Calculated properties

Q: What does rev-vdW-DF2 give for a bilayer of α-In2Se3 (fourfold side up) on α-In2Se3 (fourfold side down) in AbBcA AcBbA stacking (under a vertical pressure of 2 GPa, sites lettered from the bottom, anions in capitals) (remark: not checked against measurements; a layer's own planes slip at some shifts, so it may keep its form only by symmetry; sensitive to the choice of valence shells)?
A: The energy (enthalpy) relative to AbBcA BaCcB stacking is 257.65 meV per unit cell and the d_int (distance between the layers' facing atomic planes) is 3.469 Å.